First-principles data

| crystal | space group | theory | maximum long-time d-shell magnetic moment in the paramagnetic phase [μ_B] | largest unscreened (instantaneous) d-shell local moment [μ_B] | effective mass enhancement |
|---|---|---|---|---|---|
| As2 Ba1 Nb1 O8 | #164 | PBEsol+DMFT | 0.748 | 1.478 | 2.400 |